MgZrF6 (space group Fm-3m) was studied in r²SCAN, where its computed minimum direct band gap equals 7.60 eV.
Within DD-r2SCANH with spin-orbit coupling, orthorhombic CuLuPbSSe2 (space group Cmcm) is found to have a DD-r²SCANH direct–fundamental gap difference Eg,dir − Eg of 0.30 eV.